Computed values

| formula | space group | functional | result |
|---|---|---|---|
| tetragonal Ni$_4$N$_3$ | No. 139 | GGA-PBEsol | D$_{calc}$ 7.755 g/cm^3; mean distance to the closest neighbouring atom 1.950 Å; unit cell dimension a 3.902 Å; lattice constant c 7.785 Å; avg. 1NN shell distance (Ni site) 1.967 Å |
| rhombohedral FeCoPt$_5$ | No. 160 | r²SCAN | D$_{calc}$ 17.86 g/cm^3; mean distance to the closest neighbouring atom 2.633 Å; unit cell dimension a 2.737 Å; lattice constant c 46.88 Å; average nearest-neighbor distance at the 12-coordinate Pt site 2.761 Å |
| tetragonal La$_2$Y$_4$Li$_5$Cu | No. 139 | r²SCAN | D$_{calc}$ 3.902 g/cm^3; mean distance to the closest neighbouring atom 3.194 Å; unit cell dimension a 5.152 Å; lattice constant c 23.46 Å; average nearest-neighbor distance at the 8-coordinate Cu site 3.099 Å |
| cubic FeZn$_{12}$ | No. 204 | r²SCAN | D$_{calc}$ 7.395 g/cm^3; mean distance to the closest neighbouring atom 2.599 Å; unit cell dimension a 7.227 Å; average nearest-neighbor distance at the 12-coordinate Fe site 2.599 Å |